DD-PBE0 on HSE06 geometries predicts that Tc on Ga's site in wurtzite GaN (space group P63mc) (charge +1, spin 1/2, about Cs symmetry, nucleus: Ga with 4 N at 1.94 to 1.97 Å, 3.28 Å from the atom with the most spin, mean of 2 alike) has an e²qQ/h for ⁶⁹Ga of 6.96 MHz and a ∫(ρ↑ − ρ↓) dV over the atom's Voronoi cell of 0.003 electrons.